Calculated properties

thermal ALD of Co films on the (0001) surface of Co with CpCo(CO)2 as precursor and CH3CH2OH as coreactant, doses: 10 Pa for 2 s then 100 Pa for 10 s, with 5 s purges by a mean-field microkinetic model on r²SCAN+rVV10//rev-vdW-DF2 (worse than guessing on published processes) (remark: this model missed its lab check; the model has no sink for the precursor's carbon, so any that stays limits growth; saturation is unsure, as dense layers rebuild the surface; no growth of Co, with solid C favoured; that may be false, as this functional puts deposition too far uphill) => net growth per cycle (GPC) of Co at 100 °C 0.00 atoms/nm², net growth per cycle (GPC) of Co at 200 °C 0.00 atoms/nm², net growth per cycle (GPC) of Co at 300 °C 0.00 atoms/nm², net growth per cycle (GPC) of Co at 400 °C 0.00 atoms/nm²
CoSi2 thermal ALD (Co(iPrNC(Me)NiPr)2 pulse, then SiH3Cl pulse) on the Co/Si-terminated (110) face of CoSi2, doses: 10 Pa for 2 s then 100 Pa for 10 s, with 5 s purges, iPr-amd: N,N'-diisopropylacetamidinate by a mean-field microkinetic model on optB88-vdW//rev-vdW-DF2 (worse than guessing on published processes) (remark: this model missed its lab check; the precursor already loosens a ligand as it lands; the model has no sink for the precursor's carbon, so any that stays limits growth; saturation is unsure, as dense layers rebuild the surface; no growth of CoSi2, with solid SiC favoured; that may be false, as this functional puts deposition too far uphill) => net growth per cycle (GPC) of Co at 200 °C 0.00 atoms/nm², net growth per cycle (GPC) of Si at 200 °C 0.00 atoms/nm², net growth per cycle (GPC) of Co at 400 °C 0.00 atoms/nm², net growth per cycle (GPC) of Si at 400 °C 0.00 atoms/nm²